crystal	space group	functional	result
TlCu₆O₈I	Fm3̄m	r2SCAN	density of states at the Fermi energy 0.25 per eV per atom
Li5SiN3	C2/c	r2SCAN	m_e* at 3° from c 0.29 mₑ; electron effective mass along [010] 0.55 mₑ; m_n* at 3° to the bc-plane normal 0.76 mₑ
CaRuO4F	C2/m	r2SCAN	E_f -1.83 eV/atom
AgMgSn₂Se₄	P2/m	r2SCAN	bandgap calculated with spin–orbit coupling (SOC) 0.00 eV
IrPtB	P2₁/m	r2SCAN	real part of the dielectric constant at a wavelength of 633 nm -9.4; imaginary part of the dielectric function at 633 nm 17
RbKTcCl₆	P3̄1c	r2SCAN+rVV10	maximum spin moment within an atomic sphere 2.07 Bohr magnetons
Rh₄InAs₃	Imm2	r2SCAN	minimum Rh–As interatomic distance 2.37 Å; minimum Rh–In interatomic distance 2.76 Å
AgIn(SeO₃)₂	Pnma	r2SCAN	4p orbital population per Se atom (occupied states) 2.1; occupied Se 4p band centre relative to the VBM -5.05 eV; 2p orbital population per O atom (occupied states) 4.9; occupied O 2p band centre relative to the VBM -2.96 eV
GdScO₃	R3̄	r2SCAN	spacing between the uppermost valence band and the next one of like spin 0.06 eV
CsCl-type GdCd	Pm3̄m	r2SCAN	Gd-5d N(E_F) per eV per Gd atom 0.81; Gd-4f N(E_F) per eV per Gd atom 0.042; Cd-4d N(E_F) per eV per Cd atom 0.009
Co₅Ga₃	Cmmm	r2SCAN	CIELAB lightness 76; redness (a*) 2; yellowness (b*) 5; metric chroma C*_ab 6
Ca₂PdCu₃Sn₄	P4̄m2	r2SCAN	mean net atomic charge of Ca from Bader analysis 1.43 e; mean net atomic charge of Pd from Bader analysis -0.86 e; mean net atomic charge of Cu from Bader analysis -0.44 e; mean net atomic charge of Sn from Bader analysis -0.17 e
Nd₂Si₂O₇	P2₁/c	r2SCAN shifted to the HSE06 gap	static index of refraction (electronic only) 1.81; electronic part of the relative permittivity (ε_el) 3.28; optical constant n at 589 nm 1.83; static electronic birefringence 0.027; Δn(589 nm) 0.028; Abbe number V_d 60
Ag2TeSeS2	Cc	r2SCAN shifted to the HSE06 gap	computed absorption onset energy minus bandgap 0.22 eV; E_onset (direct absorption, α = 10/μm) 2.38 eV; α at 589 nm (direct transitions only) 1.3 per μm; ideal PCE at 0.5 μm absorber thickness (direct transitions only) 21.0 %
Sc₆Mg₂C	Fm3̄m	r2SCAN	V/N 21.9 A^3/atom
Mo2SbSe2	P21/m	HSE06	computed E_gap 0.00 eV
MgZr₂Co₃	P4/mmm	r2SCAN	magnitude of the Zr quadrupole coupling constant 5.72 MHz; highest Zr NQR frequency 1.72 MHz
InTi₄Te₈	R3̄m	r2SCAN+rVV10	E_f -0.74 eV/atom
Cu₂PdO₄	P1̄	r2SCAN	shear modulus μ 59.9 GPa; E-modulus 160 GPa; Poisson's ratio 0.33; volumetric mass density 6.72 g/cm3; bulk modulus 158 GPa; A^U 0.83
Sr₃IBr₅	Cmmm	r2SCAN+rVV10	5p orbital population per I atom (occupied states) 5.8; occupied I 5p band centre relative to the VBM -0.66 eV; 4p orbital population per Br atom (occupied states) 5.8; occupied Br 4p band centre relative to the VBM -1.51 eV
CrHfTaO6	P42nm	HSE06	computed E_gap 4.10 eV
C15H10ClNO	P-1	r2SCAN+rVV10	V/N 10.0 A^3/atom
Sc₄PdGa₁₂	Im3̄m	r2SCAN	unscreened free-carrier plasma energy ħω_p 3.46 eV; lowest plasmon energy ħω_pl 14.64 eV; plasmonic figure of merit −ε′/ε″ at 633 nm 0.16; opaque-surface solar absorptance α_sol 35 %; T_vis of a 10 nm film 18 %; average interband dielectric loss factor ε″ over the 800–2500 nm band 59
CaPdAs	Pnma	r2SCAN	unscreened free-carrier plasma energy ħω_p 3.71 eV; lowest bare plasma energy over all polarisations 2.77 eV; lowest plasmon energy ħω_pl 1.87 eV; energy width of the transparent range above the plasmon 0.00 eV; opaque-surface solar absorptance α_sol 54 %; T_vis of a 10 nm film 61 %